Computed values

* monoclinic HfO₂, nearest-neighbor Hᵢ–Nb_Hf pair, charge +1, spin 1/2, about C1 symmetry, nucleus: Nb with 7 O at 2.05 to 2.20 Å and 1 H at 2.33 Å, part of the defect and with the most spin: HSE (remark: not checked against measurements) quadrupole coupling eQVzz/h of ⁹³Nb -82.6 MHz, field-gradient asymmetry η 0.50